Sc5In2N7 [C2/m]; r2SCAN+rVV10; computed electronic band gap 1.3 eV
RuCoNiSi6 [P3m1], +1% biaxial strain in the (0001) plane; PBEsol; unit-cell parameter a 3.850 angstrom; c 9.498 angstrom; calculated density 5.274 g/cc; average nearest-neighbor distance ⟨d_NN⟩ 2.322 angstrom; smallest first-neighbour distance of cobalt 2.257 angstrom; maximum first-shell Co–neighbour separation r_max 2.357 angstrom